First-principles data

Compound & Space group & Method & Remark & a-axis lattice constant [angstrom] & Lattice parameter c [angstrom] \\
\hline
Y-Mn-Pd compound YMn₂Pd₉ & P4/mmm & PBEsol & not the ground state & 3.938 & 11.69 \\